First-principles data

monoclinic Mg2CdSe3(010) surface (Cc), atoms: as cut, against: GaAs / band alignment (HSE06, as a correction to r2SCAN+rVV10) / HSE06 conduction band offset relative to GaAs 0.96 eV / HSE06 VBO for holes coming from GaAs 0.48 eV / lowest carrier injection barrier from GaAs calculated with the HSE06 hybrid functional 0.48 eV
tetragonal TbAgSe2(100) surface (I41md), atoms: as cut, against: GaAs / band alignment (HSE06, as a correction to r2SCAN+rVV10) (remark: 4f levels left out) / HSE06 conduction band offset relative to GaAs 1.24 eV / HSE06 VBO for holes coming from GaAs -1.24 eV / lowest carrier injection barrier from GaAs calculated with the HSE06 hybrid functional -1.24 eV
Tl2PbCr2O8 (R-3m), (11-20) surface, against: GaAs / band alignment (HSE06, as a correction to r2SCAN+rVV10) (remark: the crystal distorts in a learned potential) / HSE06 conduction band offset relative to GaAs -0.69 eV / HSE06 VBO for holes coming from GaAs 2.18 eV / lowest carrier injection barrier from GaAs calculated with the HSE06 hybrid functional -0.69 eV
Hf3TiO8 (I-42m), (001) surface / band alignment (HSE06, as a correction to r2SCAN) (remark: about 0.6 eV more on a face of like energy) / HSE06 conduction band offset relative to GaAs 0.38 eV / limiting band-offset barrier for carriers from GaAs at the most stable face (HSE06) 0.38 eV
rhombohedral Tl2PbMo2O8(11-20) surface (R-3m), against: GaAs / band alignment (HSE06, as a correction to r2SCAN+rVV10) (remark: the crystal distorts in a learned potential) / HSE06 conduction band offset relative to GaAs 0.91 eV / HSE06 VBO for holes coming from GaAs 1.82 eV / lowest carrier injection barrier from GaAs calculated with the HSE06 hybrid functional 0.91 eV
tetragonal ordered Hf0.25Zr0.75O2(112) surface (I-42m) / band alignment (HSE06, as a correction to r2SCAN) / HSE06 conduction band offset relative to GaAs 1.55 eV / HSE06 VBO for holes coming from GaAs 2.96 eV / limiting band-offset barrier for carriers from GaAs at the most stable face (HSE06) 1.55 eV
orthorhombic Gd2WO6(120) surface (P212121) / band alignment (HSE06, as a correction to r2SCAN) / HSE06 conduction band offset relative to GaAs 1.10 eV / HSE06 VBO for holes coming from GaAs 2.50 eV / limiting band-offset barrier for carriers from GaAs at the most stable face (HSE06) 1.10 eV
tetragonal ordered Zr0.75Ti0.25O2(001) surface (I-42m) / band alignment (HSE06, as a correction to r2SCAN) (remark: about 0.5 eV more on a face of like energy) / HSE06 conduction band offset relative to GaAs 0.44 eV / limiting band-offset barrier for carriers from GaAs at the most stable face (HSE06) 0.44 eV
orthorhombic LaScO3(100) surface (Pnma) / band alignment (HSE06, as a correction to r2SCAN) / HSE06 conduction band offset relative to GaAs 2.92 eV / HSE06 VBO for holes coming from GaAs 1.59 eV / limiting band-offset barrier for carriers from GaAs at the most stable face (HSE06) 1.59 eV
tetragonal Hf3GeO8(001) surface (I-42m) / band alignment (HSE06, as a correction to r2SCAN) / HSE06 conduction band offset relative to GaAs 1.48 eV / HSE06 VBO for holes coming from GaAs 3.53 eV / limiting band-offset barrier for carriers from GaAs at the most stable face (HSE06) 1.48 eV